DFT results

fluorine-terminated m-ZrO₂(-111) with a F surface density of 18.0 nm⁻², reaction Zr(hfac)3* + F* → Zr vacancy + ZrF(hfac)3(g) at a top Zr atom (originally bonded to already come out onto the surface, 6.4 Å from its site, and has 6 F), after surface restructuring, in a cell of 1.33 nm² | HSE06-D3(BJ)//r2SCAN+rVV10 (remark: not checked against measurements; crowded by its periodic images; the surface has many rebuilt forms, and lower ones may exist; the surface is metastable, as it has a lower form) | desorption energy (E_des) of the etch product 2.92 eV
zirconium diboride (ZrB₂) [P6/mmm, hexagonal], interstitial Ru diffusion | optB86b-vdW on r2SCAN geometries (remark: not checked against measurements; may not be converged with the cell's size) | transition-state solution energy of Ru, highest saddle, vs. elemental bulk Ru 11.07 eV
IGZO (InGaZnO₄) [P2/m, monoclinic], Ta replacing Ga, Ga and Zn ordered in rows, charge +2, atom: Zn with 4 O at 1.92 to 2.07 Å, 3.3 Å from the defect | PBEsol ΔSCF on r2SCAN geometries (remark: such values missed their lab check, which had only other elements) | EB(Zn 2p) − EB(Zn 2p, perfect crystal) 0.88 eV
B3-type AlN with cation-site occupancies of 16.7% Zn and 16.7% Ti, cell and ions relaxed to zero stress, single Al₃₂Zn₈Ti₈N₄₈ SQS cell | DFT (r2SCAN) (remark: not checked against measurements) | E − Ewz 21.9 meV per formula unit
clean Mo(110) surface, reaction SiH2(NEt2)2 → SiH(NEt2)2* + H* (SiH2(NEt2)2 = bis(diethylamino)silane), supercell area 1.12 nm², p_gas = 10 Pa | transition-state theory on rev-vdW-DF2//r2SCAN+rVV10 (remark: this method missed its lab check on sticking probabilities; an upper limit; no saddle was found) | log10 of the reactive sticking coefficient at 250 °C 0.0
F/Si(100)-(2×1) (1 ML, one F per dimer atom), O atom (bonded to Mo, and to Si of the surface) of intact adsorbed MoO2Cl2, surface coverage 0.85 nm⁻² | r2SCAN+rVV10 (remark: a bond of the surface opens) | O-Mo bond distance 1.96 angstrom | O(adsorbate)-Si(surface) bond distance 1.68 angstrom | height h above the top non-H atom of the adsorbate-free slab -1.0 angstrom
gaseous Cr(acac)2⁺, cation of: bis(acetylacetonato)chromium | ωB97M-V//ωB97X-D3(BJ) | ground-state 2S + 1 value 4
cleavage of the CoH(CO)–CO bond in gas-phase CoH(CO)₂ | CCSD(T)//ωB97X-D3(BJ) (remark: not checked against measurements) | 0 K bond dissociation energy 0.97 eV
zinc-blende aluminum phosphide [F-43m, cubic], O replacing P, charge state -1, off-center O, free-carrier scattering neglected | r2SCAN + T-matrix and Boltzmann transport (remark: this method missed its lab check on dopants that give free carriers; the defect's scattering is probably a little low) | defect concentration nd that lowers κL by 10% at 300 K 6.9e+18 cm^-3 | defect concentration nd that lowers κL by 50% at 300 K 8.4e+19 cm^-3
additional Cl atom in a-WN, in one cell, at the highest saddle of the easiest endless path, with nearby atoms W 2.18, N 2.28, W 2.41, W 2.68 Å away, without zero-point energy | PBEsol on rescaled r2SCAN geometries (remark: not checked against measurements; a most stable site has a host atom moved to another place, and a lower one may have been missed; for H in metallic glasses such barriers are mostly above the measured ones; a learned potential made the glass) | activation barrier for diffusion 4.68 eV
neutral Sr atom interacting with a neutral Ag atom in vacuum, lowest state found, a positive value means Ag is the positive end of the dipole | scalar-relativistic r2SCAN | dipole at 0.3 Å internuclear separation 0.76 D | dipole at 0.35 Å internuclear separation -0.72 D | dipole at 0.4 Å internuclear separation 1.44 D | dipole at 0.45 Å internuclear separation -1.87 D | dipole at 0.5 Å internuclear separation -2.09 D | dipole at 0.6 Å internuclear separation -4.58 D
gas-phase electron–SiFClBrI collision process yielding the SiFBrI⁺ fragment ion, a neutral Cl atom and 2 free electrons | r2SCAN-D4//ωB97X-D3(BJ) (remark: not checked against measurements) | thermodynamic energy threshold E_thr at 0 K 12.32 eV